K2NbRuO6 in Fm-3m, neutral C interstitial defect, 30-atom cell by r2SCAN+rVV10 → density of states within about 0.4 eV of the Fermi energy 0.430 states/eV per atom
Mg2Ge in P4/nmm, Mg-site Pb (12-fold site), 1 in 16 by r2SCAN+SOC → density of states within about 0.4 eV of the Fermi energy 0.239 states/eV per atom
CaNi2SiAs in I4mm, neutral As on the Ni site, 25-atom cell by HSE → density of states within about 0.4 eV of the Fermi energy 0.335 states/eV per atom
WRh3 in P6_3/mmc, Rh-site Cr, 1 in 18 by HSE → density of states within about 0.4 eV of the Fermi energy 0.428 states/eV per atom
CrCoGe in P6_3/mmc, Ge-site As, 1 in 12 by r²SCAN → density of states within about 0.4 eV of the Fermi energy 0.566 states/eV per atom, spin polarization ratio near the Fermi energy 23.23 %, net spin magnetization integrated over the cell 40.47 Bohr magnetons, largest local magnetic moment (spin contribution) 2.932 Bohr magnetons
Cu9Al2Ge in P4/mmm, neutral Ge-on-Cu antisite (site 2 of 4), 48-atom cell by GGA-PBEsol → density of states within about 0.4 eV of the Fermi energy 0.293 states/eV per atom
Ni5AgAu2In16 in I222 by SG4 → density of states within about 0.4 eV of the Fermi energy 0.453 states/eV per atom
Y2RuIr3Si4 in P-4m2, Si-site Ge (site 2 of 3), 1 in 16 by HSE12s → density of states within about 0.4 eV of the Fermi energy 0.381 states/eV per atom
Rh2CuAl in P4/mmm, neutral Cu on the Al site, 32-atom cell by HSE → density of states within about 0.4 eV of the Fermi energy 0.623 states/eV per atom
SnGe9 in I-4m2 by r2SCAN-L → density of states within about 0.4 eV of the Fermi energy 0.039 states/eV per atom
Sc8C3Se4O in R-3m, neutral Sc monovacancy (next to 2 C and 1 O), 32-atom cell by HSE → density of states within about 0.4 eV of the Fermi energy 0.103 states/eV per atom
Ag4Cu5 in Cm, Co substituting for Cu (site 2 of 5), 1 in 20 by r²SCAN → density of states within about 0.4 eV of the Fermi energy 0.294 states/eV per atom, spin polarization ratio near the Fermi energy -4.10 %, net spin magnetization integrated over the cell 1.991 Bohr magnetons, largest local magnetic moment (spin contribution) 1.956 Bohr magnetons
Sc5B in C2/m by GGA-PBEsol → density of states within about 0.4 eV of the Fermi energy 1.417 states/eV per atom
ScTiSnN in P-3m1, neutral Sn-on-Ti antisite, 32-atom cell by r²SCAN → density of states within about 0.4 eV of the Fermi energy 0.441 states/eV per atom
IrAg2CuAl4 in P3m1, neutral Ir on the Al site (next to 3 Ir), 32-atom cell by HSE → density of states within about 0.4 eV of the Fermi energy 0.241 states/eV per atom
NbMoSe3Te in P-3m1, Te-site Bi, 1 in 6 by r2SCAN+SOC → density of states within about 0.4 eV of the Fermi energy 0.409 states/eV per atom
ScRh2Ni in P4/mmm by r²SCAN → density of states within about 0.4 eV of the Fermi energy 0.992 states/eV per atom
Ba4Ga3Ge in Pmm2, neutral Ge-on-Ga antisite (site 2 of 3), 32-atom cell by GGA-PBEsol → density of states within about 0.4 eV of the Fermi energy 0.869 states/eV per atom
WAl5 in P6322, Re substituting for Al (site 2 of 3), 10% Re by WC → density of states within about 0.4 eV of the Fermi energy 0.373 states/eV per atom
Ba2N2F in C2/c by GGA-PBEsol → density of states within about 0.4 eV of the Fermi energy 0.342 states/eV per atom
NiAl2 in I4/mmm, Al-site Zn (10-fold site), 1 in 20 by r2SCAN+SOC → density of states within about 0.4 eV of the Fermi energy 0.380 states/eV per atom
Sc3VRu4 in R-3m, vanadium-site W, 1 in 4 by BEEF-vdW → density of states within about 0.4 eV of the Fermi energy 0.569 states/eV per atom
MgLaSb2 in P4/nmm, neutral Sb monovacancy (4-fold site), 32-atom cell by HSEsol → density of states within about 0.4 eV of the Fermi energy 0.376 states/eV per atom
AgZnGa in I4mm, Zn-site In, 1 in 9 by GGA-PBEsol → density of states within about 0.4 eV of the Fermi energy 0.239 states/eV per atom
MgRuNiGa in F-43m by HSE → density of states within about 0.4 eV of the Fermi energy 0.299 states/eV per atom
ordered Hf0.5Zr0.5NbSi in I4mm, Si-site Ge (next to 4 Hf, 4 Nb and 1 Zr), 1 in 10 by v2-sregTM → density of states within about 0.4 eV of the Fermi energy 0.495 states/eV per atom
B2 IrAl in Pm-3m, Ir-site As, 1 in 16 by HSE → density of states within about 0.4 eV of the Fermi energy 0.186 states/eV per atom
Pd6AuIn8 in R-3 by r2SCAN+SOC → density of states within about 0.4 eV of the Fermi energy 0.337 states/eV per atom
ZrIr2Ni in P4/mmm, Hf substituting for Zr, 25% Hf by GGA-PBEsol → density of states within about 0.4 eV of the Fermi energy 0.775 states/eV per atom
ordered Hf0.5Ti0.5PdCuAl in P-4m2 by HSE → density of states within about 0.4 eV of the Fermi energy 0.314 states/eV per atom
La3In4Ge in I4/mcm, Ge-site Sb, 1 in 4 by MS-PBEl → density of states within about 0.4 eV of the Fermi energy 0.613 states/eV per atom
Ca3YPt4 in I4/mmm, neutral Pt monovacancy, 32-atom cell by HSEsol (remark: doubtful) → density of states within about 0.4 eV of the Fermi energy 0.290 states/eV per atom